Calculated properties

formula, space group, method, result
Sc₆InGa(112̄2) surface, P6̄m2, r²SCAN, surface energy 1.39 J/m²
HfCu₂(112̄0) surface, P6/mmm, r²SCAN, work function 4.36 eV